DFT results

r²SCAN gives a neutral Sb-on-Pd antisite (Sb_Pd) (site 2 of 3) in Cu2Pd5Sb (space group #69) (32-atom supercell) a density of states within about 0.4 eV of the Fermi energy of 0.430 states/eV per atom.
rev-vdW-DF2 predicts that a neutral Ti interstitial in NbTi3O8 (space group Pmm2) (24-atom cell) has a density of states within about 0.4 eV of the Fermi energy of 0.663 states/eV per atom.
BEEF-vdW gives a neutral O interstitial defect (O_i) in Ga6N2PAs3 (space group #1) (24-atom supercell) a density of states within about 0.4 eV of the Fermi energy of 0.067 states/eV per atom.
HSE12s gives an Ag-for-Ni substitution (Ag_Ni) (site 1 of 2) in Ni2ZrHf2Si3 (space group #12) (1/12 substitution) a density of states within about 0.4 eV of the Fermi energy of 0.363 states/eV per atom.